Ta at the Σ11 (113)[1-10] STGB in fcc Ir (1.17 solute atoms per nm²) was studied in RPBE (remark: the same calculation in r2SCAN missed its lab check), where its minimum segregation energy over all sites, relative to the most stable bulk Ir site (negative if bound) equals -0.08 eV.